Calculations on Al(C2H5)2(dmap) adsorbed on Al/Cu-terminated θ-CuAl2(101) (dmap: 1-dimethylamino-2-propoxide) with rev-vdW-DF2 yield a Al-O bond length within the adsorbate of 1.93 Å, a C-O bond length within the adsorbate of 1.45 Å and a longest C-N bond length within the adsorbate of 1.50 Å.